Computed values

- monoclinic potassium lithium manganese oxide KLiMn₃O₆ in C2: GGA-PBEsol mean distance from the K site to its 6 nearest neighbours 2.520 Å
- monoclinic ordered Cs₀.₈K₀.₂F in C2/m: GGA-PBE mean distance from the K site to its 6 nearest neighbours 2.838 Å
- monoclinic potassium lanthanum tantalum oxide KLa₂TaO₆ in P2₁/c: GGA-PBEsol mean distance from the K site to its 6 nearest neighbours 2.686 Å